Calculated properties

| crystal | symmetry | functional | result |
|---|---|---|---|
| lanthanum iridium germanide La₃Ir₇Ge₂ | R3̄m | r2SCAN | La 5d partial density of states at the Fermi level per eV per La atom 0.35; La 4f partial density of states at the Fermi level per eV per La atom 0.077; Ir 5d partial density of states at the Fermi level per eV per Ir atom 0.73; Ge 4s partial density of states at the Fermi level per eV per Ge atom 0.027; Ge 4p partial density of states at the Fermi level per eV per Ge atom 0.38 |
| Rb3Ta3O6(BO3)2 | P-62m | r2SCAN + spin-orbit coupling | SOC-induced valence-band spin splitting 0.00 meV; conduction band spin-splitting energy 0.00 meV |
| RaSe2F10 | C2/c | r2SCAN+rVV10 | cell volume per atom 14 Å^3/atom |
| intermetallic Ba₂Ga₅Sn₃ | C2/c | r2SCAN | mean net atomic charge of Ba from Bader analysis 1.28 e; mean net atomic charge of Ga from Bader analysis -0.26 e; mean net atomic charge of Sn from Bader analysis -0.42 e |
| intermetallic Ti₄Zn₅Ga | C2/m | r2SCAN | Fermi-level density of states 0.41 per eV per atom |
| C₁₀H₉BrN₄S | P1̄ | r2SCAN+rVV10 | hole effective mass at 30° from the normal to the bc plane 3.8 mₑ; effective hole mass 6° away from the [111̄] direction 9.3 mₑ |
| MnN | P63/mmc | r2SCAN | ε2 at 3 eV excluding the intraband (Drude) term 11; ε2 at 5 eV excluding the intraband (Drude) term 8.1 |
| Heusler Fe₂GeV | - | r2SCAN | reflectance at a wavelength of 450 nm 60 %; reflectance at a wavelength of 550 nm 56 %; reflectance at a wavelength of 633 nm 54 %; reflectance at a wavelength of 650 nm 54 % |